First-principles data

ZnInGaO4 (R3m), Fe on In's site, ordered model, charge +2, 3 unpaired electrons, no free-carrier scattering, 1e20 defects/cm³ by HSE06 (partly with r2SCAN force constants) + T-matrix and Boltzmann transport (remark: the same calculation in r2SCAN missed its lab check on dopants that give free carriers; the defect's scattering is probably a little low; leaves out scattering by the defect's spin or reorientation; the change in the bonds probably reaches beyond the atoms calculated; the real, disordered material conducts heat much less well) → mean phonon scattering rate at 1 THz due solely to defect-induced IFC changes 0.54 ns⁻¹, mean phonon scattering rate at 1.5 THz due solely to defect-induced IFC changes 2.9 ns⁻¹, mean phonon scattering rate at 2 THz due solely to defect-induced IFC changes 9.3 ns⁻¹
diamond cubic Si (Fd-3m), interstitial Co, charge +1, 2 unpaired electrons, no free-carrier scattering, 1e20 defects/cm³ by PBEsol (partly with r2SCAN force constants) + T-matrix and Boltzmann transport (remark: the same calculation in r2SCAN missed its lab check on dopants that give free carriers; leaves out scattering by the defect's spin or reorientation; sensitive to a small gap between the defect's levels) → mean phonon scattering rate at 1 THz due solely to defect-induced IFC changes 0.017 ns⁻¹, mean phonon scattering rate at 1.5 THz due solely to defect-induced IFC changes 0.086 ns⁻¹, mean phonon scattering rate at 2 THz due solely to defect-induced IFC changes 0.32 ns⁻¹, mean phonon scattering rate at 3 THz due solely to defect-induced IFC changes 13 ns⁻¹, mean phonon scattering rate at 4 THz due solely to defect-induced IFC changes 53 ns⁻¹, mean phonon scattering rate at 6 THz due solely to defect-induced IFC changes 56 ns⁻¹
monoclinic gallium oxide, Fe incorporated on the Ga sublattice, octahedral Ga site, charge +1, 2 unpaired electrons, no free-carrier scattering, 1e20 defects/cm³ by PBEsol (partly with r2SCAN force constants) + T-matrix and Boltzmann transport (remark: the same calculation in r2SCAN missed its lab check on dopants that give free carriers; the defect's scattering is probably a little low; leaves out scattering by the defect's spin or reorientation; the change in the bonds probably reaches beyond the atoms calculated; sensitive to a small gap between the defect's levels) → mean phonon scattering rate at 1.5 THz due solely to defect-induced IFC changes 0.56 ns⁻¹, mean phonon scattering rate at 2 THz due solely to defect-induced IFC changes 2.7 ns⁻¹, mean phonon scattering rate at 3 THz due solely to defect-induced IFC changes 8.4 ns⁻¹, mean phonon scattering rate at 4 THz due solely to defect-induced IFC changes 31 ns⁻¹, mean phonon scattering rate at 6 THz due solely to defect-induced IFC changes 43 ns⁻¹
β-silicon nitride, Na interstitial defect, charge +1, no free-carrier scattering, 1e20 defects/cm³ by HSE06 (partly with r2SCAN force constants) + T-matrix and Boltzmann transport (remark: the same calculation in r2SCAN missed its lab check on dopants that give free carriers; the defect's scattering is probably a little low; this method makes the pure crystal's conductivity far too high; rough, as an atom is too loosely held to be harmonic) → mean phonon scattering rate at 2 THz due solely to defect-induced IFC changes 0.82 ns⁻¹, mean phonon scattering rate at 3 THz due solely to defect-induced IFC changes 13 ns⁻¹, mean phonon scattering rate at 4 THz due solely to defect-induced IFC changes 63 ns⁻¹, mean phonon scattering rate at 6 THz due solely to defect-induced IFC changes 24 ns⁻¹, mean phonon scattering rate at 8 THz due solely to defect-induced IFC changes 43 ns⁻¹, mean phonon scattering rate at 12 THz due solely to defect-induced IFC changes 28 ns⁻¹
BN (F-43m), Cu on B's site, charge -1, 1 unpaired electron, no free-carrier scattering, 1e20 defects/cm³ by HSE06 (partly with r2SCAN force constants) + T-matrix and Boltzmann transport (remark: the same calculation in r2SCAN missed its lab check on dopants that give free carriers; the defect's scattering is probably a little low; leaves out scattering by the defect's spin or reorientation; rough, as its electronic state depends on the k-points; the force constants are rough) → mean phonon scattering rate at 3 THz due solely to defect-induced IFC changes 0.84 ns⁻¹, mean phonon scattering rate at 4 THz due solely to defect-induced IFC changes 3.2 ns⁻¹, mean phonon scattering rate at 6 THz due solely to defect-induced IFC changes 30 ns⁻¹, mean phonon scattering rate at 8 THz due solely to defect-induced IFC changes 240 ns⁻¹, mean phonon scattering rate at 12 THz due solely to defect-induced IFC changes 210 ns⁻¹, mean phonon scattering rate at 16 THz due solely to defect-induced IFC changes 140 ns⁻¹
zinc-blende AlAs (F-43m), B on As's site, neutral, 2 unpaired electrons, 1e20 defects/cm³ by PBEsol (partly with r2SCAN force constants) + T-matrix and Boltzmann transport (remark: the same calculation in r2SCAN missed its lab check; leaves out scattering by the defect's spin or reorientation; rough, as its electronic state depends on the k-points; sensitive to a small gap between the defect's levels) → mean phonon scattering rate at 0.5 THz due solely to defect-induced IFC changes 0.13 ns⁻¹, mean phonon scattering rate at 1 THz due solely to defect-induced IFC changes 3.1 ns⁻¹, mean phonon scattering rate at 1.5 THz due solely to defect-induced IFC changes 31 ns⁻¹, mean phonon scattering rate at 2 THz due solely to defect-induced IFC changes 81 ns⁻¹, mean phonon scattering rate at 3 THz due solely to defect-induced IFC changes 94 ns⁻¹, mean phonon scattering rate at 4 THz due solely to defect-induced IFC changes 58 ns⁻¹
carbon (No. 227), substitutional Mg, neutral, 2 unpaired electrons, 1e20 defects/cm³ by PBEsol (partly with r2SCAN force constants) + T-matrix and Boltzmann transport (remark: the same calculation in r2SCAN missed its lab check; leaves out scattering by the defect's spin or reorientation; rough, as its spin state depends on the k-points; sensitive to a small gap between the defect's levels) → mean phonon scattering rate at 4 THz due solely to defect-induced IFC changes 60 ns⁻¹, mean phonon scattering rate at 6 THz due solely to defect-induced IFC changes 420 ns⁻¹, mean phonon scattering rate at 8 THz due solely to defect-induced IFC changes 140 ns⁻¹, mean phonon scattering rate at 12 THz due solely to defect-induced IFC changes 320 ns⁻¹, mean phonon scattering rate at 16 THz due solely to defect-induced IFC changes 230 ns⁻¹, mean phonon scattering rate at 24 THz due solely to defect-induced IFC changes 160 ns⁻¹
gallium arsenide, Mn interstitial defect, charge +2, 5 unpaired electrons, no free-carrier scattering, 1e20 defects/cm³ by PBEsol (partly with r2SCAN force constants) + T-matrix and Boltzmann transport (remark: the same calculation in r2SCAN missed its lab check on dopants that give free carriers; the defect's scattering is probably a little low; leaves out scattering by the defect's spin or reorientation) → mean phonon scattering rate at 0.5 THz due solely to defect-induced IFC changes 0.0040 ns⁻¹, mean phonon scattering rate at 1 THz due solely to defect-induced IFC changes 0.090 ns⁻¹, mean phonon scattering rate at 1.5 THz due solely to defect-induced IFC changes 2.5 ns⁻¹, mean phonon scattering rate at 2 THz due solely to defect-induced IFC changes 28 ns⁻¹, mean phonon scattering rate at 3 THz due solely to defect-induced IFC changes 41 ns⁻¹, mean phonon scattering rate at 4 THz due solely to defect-induced IFC changes 66 ns⁻¹
wurtzite GaN (P63mc), interstitial Na, charge +1, no free-carrier scattering, 1e20 defects/cm³ by HSE06 (partly with r2SCAN force constants) + T-matrix and Boltzmann transport (remark: the same calculation in r2SCAN missed its lab check on dopants that give free carriers; the defect's scattering is probably a little low) → mean phonon scattering rate at 1 THz due solely to defect-induced IFC changes 0.028 ns⁻¹, mean phonon scattering rate at 1.5 THz due solely to defect-induced IFC changes 0.15 ns⁻¹, mean phonon scattering rate at 2 THz due solely to defect-induced IFC changes 0.50 ns⁻¹, mean phonon scattering rate at 3 THz due solely to defect-induced IFC changes 3.3 ns⁻¹, mean phonon scattering rate at 4 THz due solely to defect-induced IFC changes 41 ns⁻¹, mean phonon scattering rate at 6 THz due solely to defect-induced IFC changes 86 ns⁻¹
c-boron arsenide, Cl incorporated on the As sublattice, charge +2, no free-carrier scattering, 1e20 defects/cm³ by HSE06 (partly with r2SCAN force constants) + T-matrix and Boltzmann transport (remark: the same calculation in r2SCAN missed its lab check on dopants that give free carriers; from a small supercell, whose images affect the defect strongly; rough, as an atom is too loosely held to be harmonic) → mean phonon scattering rate at 1.5 THz due solely to defect-induced IFC changes 61 ns⁻¹, mean phonon scattering rate at 2 THz due solely to defect-induced IFC changes 80 ns⁻¹, mean phonon scattering rate at 3 THz due solely to defect-induced IFC changes 100 ns⁻¹, mean phonon scattering rate at 4 THz due solely to defect-induced IFC changes 37 ns⁻¹, mean phonon scattering rate at 6 THz due solely to defect-induced IFC changes 60 ns⁻¹, mean phonon scattering rate at 8 THz due solely to defect-induced IFC changes 71 ns⁻¹
baddeleyite-type hafnium oxide, As incorporated on the O sublattice, threefold O site, charge +5, As relaxed off the site, like an interstitial beside a vacancy, no free-carrier scattering, 1e20 defects/cm³ by PBEsol (partly with r2SCAN force constants) + T-matrix and Boltzmann transport (remark: the same calculation in r2SCAN missed its lab check on dopants that give free carriers; the defect's scattering is probably a little low; the host's anharmonic force constants fit less well than usual) → mean phonon scattering rate at 1.5 THz due solely to defect-induced IFC changes 19 ns⁻¹, mean phonon scattering rate at 2 THz due solely to defect-induced IFC changes 120 ns⁻¹, mean phonon scattering rate at 3 THz due solely to defect-induced IFC changes 150 ns⁻¹, mean phonon scattering rate at 4 THz due solely to defect-induced IFC changes 160 ns⁻¹, mean phonon scattering rate at 6 THz due solely to defect-induced IFC changes 180 ns⁻¹, mean phonon scattering rate at 8 THz due solely to defect-induced IFC changes 190 ns⁻¹
indium phosphide, Cu interstitial defect, charge +1, no free-carrier scattering, 1e20 defects/cm³ by HSE06 (partly with r2SCAN force constants) + T-matrix and Boltzmann transport (remark: the same calculation in r2SCAN missed its lab check on dopants that give free carriers; the defect's scattering is probably a little low; rough, as it relaxed to another structure than r2SCAN's; that move may be an artifact of one k-point) → mean phonon scattering rate at 0.5 THz due solely to defect-induced IFC changes 0.0062 ns⁻¹, mean phonon scattering rate at 1 THz due solely to defect-induced IFC changes 0.25 ns⁻¹, mean phonon scattering rate at 1.5 THz due solely to defect-induced IFC changes 5.5 ns⁻¹, mean phonon scattering rate at 2 THz due solely to defect-induced IFC changes 24 ns⁻¹, mean phonon scattering rate at 3 THz due solely to defect-induced IFC changes 20 ns⁻¹
3C-silicon carbide, Sn incorporated on the C sublattice, charge +3, 3 unpaired electrons, no free-carrier scattering, 1e20 defects/cm³ by r2SCAN + T-matrix and Boltzmann transport (remark: this method missed its lab check on dopants that give free carriers; the defect's scattering is probably a little low; leaves out scattering by the defect's spin or reorientation) → mean phonon scattering rate at 2 THz due solely to defect-induced IFC changes 0.29 ns⁻¹, mean phonon scattering rate at 3 THz due solely to defect-induced IFC changes 1.5 ns⁻¹, mean phonon scattering rate at 4 THz due solely to defect-induced IFC changes 5.7 ns⁻¹, mean phonon scattering rate at 6 THz due solely to defect-induced IFC changes 190 ns⁻¹, mean phonon scattering rate at 8 THz due solely to defect-induced IFC changes 170 ns⁻¹, mean phonon scattering rate at 12 THz due solely to defect-induced IFC changes 130 ns⁻¹
gallium antimonide, Sn incorporated on the Sb sublattice, charge -1, no free-carrier scattering, 1e20 defects/cm³ by PBEsol (partly with r2SCAN force constants) + T-matrix and Boltzmann transport (remark: the same calculation in r2SCAN missed its lab check on dopants that give free carriers; the defect's scattering is probably a little low; the host's gap nearly or wholly closes in this functional) → mean phonon scattering rate at 0.5 THz due solely to defect-induced IFC changes 0.0099 ns⁻¹, mean phonon scattering rate at 1 THz due solely to defect-induced IFC changes 0.38 ns⁻¹, mean phonon scattering rate at 1.5 THz due solely to defect-induced IFC changes 19 ns⁻¹, mean phonon scattering rate at 2 THz due solely to defect-induced IFC changes 10 ns⁻¹, mean phonon scattering rate at 3 THz due solely to defect-induced IFC changes 0.36 ns⁻¹
monoclinic zirconia (No. 14), Ge incorporated on the Zr sublattice, neutral, 1e20 defects/cm³ by r2SCAN + T-matrix and Boltzmann transport (remark: this method missed its lab check; the host's anharmonic force constants fit less well than usual) → mean phonon scattering rate at 1.5 THz due solely to defect-induced IFC changes 1.3 ns⁻¹, mean phonon scattering rate at 2 THz due solely to defect-induced IFC changes 5.1 ns⁻¹, mean phonon scattering rate at 3 THz due solely to defect-induced IFC changes 77 ns⁻¹, mean phonon scattering rate at 4 THz due solely to defect-induced IFC changes 88 ns⁻¹, mean phonon scattering rate at 6 THz due solely to defect-induced IFC changes 78 ns⁻¹, mean phonon scattering rate at 8 THz due solely to defect-induced IFC changes 120 ns⁻¹
MgO (Fm-3m), Zr on Mg's site, charge +1, 1 unpaired electron, no free-carrier scattering, 1e20 defects/cm³ by r2SCAN + T-matrix and Boltzmann transport (remark: this method missed its lab check on dopants that give free carriers; the defect's scattering is probably a little low; leaves out scattering by the defect's spin or reorientation) → mean phonon scattering rate at 2 THz due solely to defect-induced IFC changes 0.44 ns⁻¹, mean phonon scattering rate at 3 THz due solely to defect-induced IFC changes 2.2 ns⁻¹, mean phonon scattering rate at 4 THz due solely to defect-induced IFC changes 6.8 ns⁻¹, mean phonon scattering rate at 6 THz due solely to defect-induced IFC changes 25 ns⁻¹, mean phonon scattering rate at 8 THz due solely to defect-induced IFC changes 71 ns⁻¹, mean phonon scattering rate at 12 THz due solely to defect-induced IFC changes 170 ns⁻¹
gallium phosphide, As interstitial defect, charge -1, no free-carrier scattering, 1e20 defects/cm³ by r2SCAN + T-matrix and Boltzmann transport (remark: this method missed its lab check on dopants that give free carriers; the defect's scattering is probably a little low) → mean phonon scattering rate at 0.5 THz due solely to defect-induced IFC changes 0.14 ns⁻¹, mean phonon scattering rate at 1 THz due solely to defect-induced IFC changes 3.7 ns⁻¹, mean phonon scattering rate at 1.5 THz due solely to defect-induced IFC changes 60 ns⁻¹, mean phonon scattering rate at 2 THz due solely to defect-induced IFC changes 150 ns⁻¹, mean phonon scattering rate at 3 THz due solely to defect-induced IFC changes 91 ns⁻¹